Calculated properties

Sn3N4 in P31c, Ga substituting for Sn (site 1 of 2), 1 in 12 by SevenNet-0+D3(BJ) (machine-learned potential) -> substitution energy E_sub 0.19 eV
triclinic W6Re in P-1, Cr_Re, 1-in-4 replacement by SevenNet-0 (machine-learned potential) -> substitution energy E_sub 0.13 eV
zinc-blende GeC in F-43m, Al_Ge, 1-in-16 replacement by PET-OMat-S (machine-learned potential) -> substitution energy E_sub -0.20 eV
tetragonal TiZrCN in P4mm, B_C (next to 5 Ti and 1 Zr), 1-in-8 replacement by PET-OMat-S (machine-learned potential) -> substitution energy E_sub 0.79 eV
hexagonal ordered W0.5Mo0.5Te2 in P-6m2, Bi_Te (next to 3 W), 1-in-16 replacement by PET-MAD-S 1.6 (machine-learned potential) (remark: doubtful: it includes the strain energy of another functional's geometry) -> substitution energy E_sub 1.07 eV
Hf4C3N in Pm-3m, B substituting for C, 1 in 12 by DFT-PBE (remark: doubtful) -> substitution energy E_sub 0.99 eV
8H-ZnS, Cl_S (site 2 of 4), 1-in-24 replacement by MACE-MPA-0 (machine-learned potential) -> substitution energy E_sub 0.13 eV
trigonal ordered Sn0.125Ge0.625Si0.25 in P3m1, As_Sn, 1-in-4 replacement by PET-MAD-S 1.6 (machine-learned potential) -> substitution energy E_sub 0.04 eV
ZrO2 in P42/nmc, P substituting for O, 1 in 16 by DFT-PBE (remark: doubtful: it includes the strain energy of another functional's geometry) -> substitution energy E_sub 8.25 eV
monoclinic ordered Hf0.6Zr0.4S1.8Se0.2 in Cm, I_S (site 4 of 9), 1-in-18 replacement by optB88-vdW (remark: doubtful: it includes the strain energy of another functional's geometry) -> substitution energy E_sub 1.01 eV
Cu2ZnSnSe4 in I-42m, Ga substituting for Sn, 1 in 4 by DFT-PBEsol -> substitution energy E_sub -0.57 eV
tetragonal NbSiAs in P4/nmm, Pb_As, 1-in-8 replacement by DFT-PBE (remark: doubtful: it includes the strain energy of another functional's geometry) -> substitution energy E_sub 1.94 eV
rhombohedral Mg2AlNbO6 in R3, Si_Al, 1-in-4 replacement by PET-OMat-S (machine-learned potential) -> substitution energy E_sub 1.37 eV
HfNi2Si2 in I4/mmm, Ga substituting for Si, 1 in 10 by DFT (LDA) (remark: doubtful: it includes the strain energy of another functional's geometry) -> substitution energy E_sub 0.99 eV
triclinic InAl2Sb3 in P1, Mg_Al (site 2 of 4), 1-in-8 replacement by DFT-r2SCAN -> substitution energy E_sub 0.25 eV
trigonal GaAl5N6 in P3m1, Se_N (site 5 of 6), 1-in-24 replacement by DFT-PBE (remark: doubtful: it includes the strain energy of another functional's geometry) -> substitution energy E_sub 4.06 eV
rhombohedral CoNiSi4 in R-3m, Ru_Co, 1-in-4 replacement by DFT-PBEsol -> substitution energy E_sub 0.97 eV
trigonal GaAl5As6 in P3m1, In_Al (site 4 of 5), 1-in-15 replacement by DFT-PBE -> substitution energy E_sub 0.55 eV
C15 ScNi2, Cu_Ni, 1-in-16 replacement by PET-OMat-S (machine-learned potential) -> substitution energy E_sub 0.38 eV
InGaN2 in P3m1, O substituting for N (site 2 of 6), 1 in 18 by MACE-MPA-0+D3(BJ) (machine-learned potential) -> substitution energy E_sub -2.73 eV
tetragonal ThOs2Si2 in I4/mmm, Co_Os, 1-in-10 replacement by DFT-r2SCAN -> substitution energy E_sub 0.25 eV
trigonal Pd6GeSi2 in P31m, Au_Pd (11-fold site), 1-in-18 replacement by DFT-PBE (remark: doubtful: it includes the strain energy of another functional's geometry) -> substitution energy E_sub 0.80 eV
cubic Li2AuGa in F-43m, Ge_Ga, 1-in-8 replacement by DFT-PBEsol -> substitution energy E_sub 0.02 eV
rock-salt SrSe, Cl_Se, 1-in-16 replacement by PET-OMat-S+D3(BJ) (machine-learned potential) -> substitution energy E_sub -0.26 eV